First-principles data

We ran r2SCAN+rVV10//rev-vdW-DF2 on the reaction Ti(N(CH3)2)4(g) + 4 SiH3Cl(g) → TiSi2(s) + 4 CH3NCH2(g) + 2 SiCl2(g) + 8 H2(g) (remark: this method missed its lab check, putting depositions too far uphill) and found that its ZPE-uncorrected reaction energy (electronic energies only) is 8.58 eV, its reaction free energy at 200 °C with each gas at 1 bar is 2.09 eV, its reaction free energy at 300 °C with each gas at 1 bar is 0.94 eV and its reaction free energy at 400 °C with each gas at 1 bar is -0.23 eV. We ran rev-vdW-DF2 on PdF4 (palladium(IV) fluoride) (space group Fdd2, No. 43) (remark: not checked against measurements; counts from a falsely ferromagnetic state of an element) and found that its enthalpy of formation is -1.25 eV/atom. We ran transition-state theory on HSE06-D3(BJ)//r2SCAN+rVV10 on the reaction O-H* + Mo(NMe2)4 → O-Mo(NMe2)3* + HNMe2 (with further changes of bonds; Mo(NMe2)4 = tetrakis(dimethylamido)molybdenum) on a-Ta2O5 (4.7 OH/nm²) (lateral cell area 1.27 nm², under 10 Pa of gas) (remark: r2SCAN+rVV10 missed its lab check on sticking probabilities; a spin crossing wasn't calculated; its electronic state is in doubt; one patch of a glass that a learned potential made; the path was followed in a higher electronic state; the slab has a lower form; with estimated vibrations) and found that its Arrhenius activation energy of the reaction from the adsorbed state at 250 °C is 1.05 eV, its log k (base 10, k in s⁻¹) for the surface reaction from the adsorbed state at 250 °C is 9.0 and its log10 of the reactive sticking probability at 250 °C is -3.0. We ran r2SCAN+rVV10 on the etch step (*N)2(*NH)Si(CF3) + HCl(g) → (*N)2(*NH)SiCl + CHF3(g) (HCl replacing CF3) on β-Si3N4(0001) with 6.0 NH2 and 6.0 NH per nm² (1.50 nm² cell) and found that its Si-Cl distance at the transition state (a bond that the reaction forms) is 3.60 Å, its C-H distance at the transition state (a bond that the reaction forms) is 1.46 Å, its chlorine–hydrogen separation in the transition state for the bond that breaks is 1.52 Å, its silicon–carbon separation in the transition state for the bond that breaks is 2.74 Å and its lower limit of the transition-state imaginary vibrational frequency is 719 cm⁻¹. When the reaction 2 RuCp2(g) + 3 SiH3N(CH3)2(g) → Ru2Si3(s) + 3 CH3NCH2(g) + 10 C2H2(g) + 6 H2(g) is calculated with r2SCAN+rVV10//rev-vdW-DF2 (remark: this method missed its lab check, putting depositions too far uphill), the ZPE-uncorrected reaction energy (electronic energies only) is 23.60 eV, the reaction free energy at 200 °C with each gas at 1 bar is 11.88 eV, the reaction free energy at 300 °C with each gas at 1 bar is 9.76 eV and the reaction free energy at 400 °C with each gas at 1 bar is 7.62 eV. When the etch step (*O)3Sn(OH) + HF(g) → (*O)3SnF + H2O(g) (HF replacing OH; Sn in place of the reacting Si atom) on (101)-oriented α-cristobalite SiO2 with 4.9 single surface silanol groups per square nanometer (1.63 nm² supercell) is calculated with rev-vdW-DF2//r2SCAN+rVV10 (remark: not checked against measurements), the energy of reaction for infinitely separated reactants and products is -0.07 eV, the reaction energy before product desorption (relative to isolated reactants) is -0.75 eV and the desorption energy of the gas-phase product is 0.68 eV. We ran r2SCAN+rVV10 on the reaction H* + H* → H2(g) (recombinative desorption; both atoms leave one Si atom) with both atoms from the first of two neighbouring top atoms that aren't dimerised (SiH-H and GeH-H) on hydrogen-passivated silicon (001) surface with 2×1 periodicity (surface cell area 2.36 nm²) (remark: not checked against measurements) and found that its ΔE_rxn (separated products) is 1.62 eV and its energy of reaction to the adsorbed products (desorption not included) is 1.84 eV. We ran r2SCAN+rVV10 on SiI4 on θ = 0.25 ML O (hcp hollows, 2×2) on Ru(0001) (intact molecule, surface coverage 0.99 nm^-2) (remark: at best metastable, as a reacted form is lower in r2SCAN+rVV10) and found that its E_def,surf is 0.43 eV, its distortion energy of the adsorbate, E_dist,ads is 1.61 eV, its E_int between the deformed adsorbate and surface is -5.34 eV, its nonlocal dispersion contribution to the adsorption energy is -1.04 eV, its ΔE_ZPE on adsorption is 0.01 eV and its maximum adsorbate vibrational wavenumber (harmonic approximation) is 696 cm⁻¹. We ran RPBE//r2SCAN+rVV10 on the reaction Sn* + 4 F* → Sn vacancy + SnF4(g) at a top Sn atom (originally bonded to 6 F) on SnF4 (001) (surface unit cell of 1.65 nm²) (remark: not checked against measurements) and found that its energy change on desorption of the etch product is 1.47 eV. When an In atom (bonded to 6 O; to 5 O without the defect; 2.78 Å from the defect) at interstitial H (charge -1; as a hydroxyl; nearest metals Zn at 2.2 Å, Zn at 2.4 Å, In at 2.8 Å, Ga at 2.9 Å and Zn at 3.1 Å) in amorphous InGaZnO4 is calculated with HSE06 on r2SCAN geometries (remark: such values missed their lab check, which had only other elements; a learned potential made the glass; metals trap two of the electrons, and in HSE06 such forms are almost never as stable as charge +1; includes a lasting rearrangement of the glass), the ¹¹⁵In NMR quadrupolar coupling parameter C_Q is 112 MHz. When molybdenum at the carbon position (Mo_C) in 4H-carborundum (space group P6_3mc, No. 186) (Wyckoff 2b site, 4-fold coordinated by Si, mean neighbour distance 1.88 Å) is calculated with DD-RSH-CAM (remark: less sure for a partly filled d or f shell), the triple donor level (+3/+2) above Ev is 0.57 eV, the triple donor level (+3/+2) below Ec is 2.76 eV, the double donor level (+2/+1) above Ev is 1.37 eV, the double donor level (+2/+1) below Ec is 1.96 eV, the donor level (+1/0) above Ev is 1.84 eV and the donor level (+1/0) below Ec is 1.50 eV. We ran PBEsol on HSE06 geometries on interstitial H (charge 0; spin moment 1 μB; 1.9 Å into the Si from the interface; nearest its centre are H at 0.0 Å, Si at 1.5 Å and Si at 2.3 Å) in a stack of (001)Si/SiO2 structure (model no. 2) (remark: atoms' shifts narrowly missed their lab check; one small model of the interface) and found that its defect-induced initial-state Si 2p binding-energy shift for one atom 3.3 Å from the defect center (lower-valued of 2 site types at that distance) is -0.16 eV, its defect-induced chemical shift of the silicon 2p binding energy (initial state, one atom, higher-valued of 2 environments at 3.3 Å from the defect centre) is 0.19 eV, its defect-induced initial-state ΔEB(O 1s) for one atom at a distance of 3.5 Å from the defect center is 0.00 eV, its defect-induced initial-state ΔEB(Si 2p) for one atom at a distance of 3.6 Å from the defect center is -0.05 eV, its defect-induced initial-state ΔEB(O 1s) for one atom at a distance of 3.7 Å from the defect center is 0.05 eV and its defect-induced initial-state ΔEB(Si 2p) for one atom at a distance of 3.7 Å from the defect center is 0.01 eV. We ran DFT-HSE06 on indium at the hafnium position adjacent to an oxygen vacancy (In_Hf–V_O) in monoclinic hafnium(IV) oxide (space group P2_1/c, No. 14) (charge +2, spin 1/2, on the O site with 3 Hf at a mean 2.08 Å, about C1 symmetry, nucleus: Hf with 7 O at 2.04 to 2.26 Å, 4.56 Å from the atom with the most spin) and found that its ∫(ρ↑ − ρ↓) dV over the atom's Voronoi cell is 0.002 electrons, its local p-channel spin population (PAW-sphere projection) is 0.001 electrons and its d-orbital spin population in the atom's PAW sphere is 0.001 electrons. We ran PBEsol ΔSCF on r2SCAN geometries on an O atom (bonded to 3 Al at 1.76 to 1.80 Å; bonded to the added Al; 2.0 Å into the amorphous Al2O3 from the electrode's outer plane) at Al on Ta's site (0.3 Å outside the electrode's outer plane) in a stack of amorphous Al2O3 layer between (001)-oriented TaN electrodes with an additional 4.8 oxygen atoms per square nanometre (remark: atoms' shifts narrowly missed their lab check; one small model of the interface; the stack has a lower, rebuilt form; the shift's zero is unsure by a few tenths of an eV) and found that its O 1s BE shift (reference: mean peak position in defect-free amorphous Al2O3, 3–5.5 Å from the metal) is 0.33 eV, its O 1s binding energy shift due to initial-state effects, taking as reference the mean line 3 to 5.5 Å from the metal in the defect-free amorphous Al2O3 layer is 0.54 eV and its total minus initial-state O 1s binding-energy shift, both referenced to the average 3–5.5 Å from the metal in amorphous Al2O3 without the defect is -0.21 eV. We ran harmonic transition-state theory on optB88-vdW//rev-vdW-DF2 on CH3C(CH2)N(ads) → CH3C(CH)N(ads) + H(ads) on the W(110) surface (remark: the same calculation in rev-vdW-DF2 missed its lab check on barriers) and found that its log10(kf/s⁻¹) at 200 °C is 10.0, its log10(kf/s⁻¹) at 300 °C is 10.6, its log10(kf/s⁻¹) at 400 °C is 11.0 and its log10 of the backward rate constant in site⁻¹ s⁻¹ at 300 °C and unit coverages is 4.9. When an isolated pair of neutral Ni and Lu atoms (lowest electronic state found) is calculated with scalar-relativistic r2SCAN, the highest occupied molecular orbital (HOMO) energy at r = 0.7 Å is -3.69 eV, the highest occupied molecular orbital (HOMO) energy at r = 0.8 Å is -3.55 eV, the highest occupied molecular orbital (HOMO) energy at r = 0.9 Å is -3.52 eV, the highest occupied molecular orbital (HOMO) energy at r = 1 Å is -3.39 eV, the highest occupied molecular orbital (HOMO) energy at r = 1.1 Å is -3.28 eV and the highest occupied molecular orbital (HOMO) energy at r = 1.2 Å is -3.17 eV.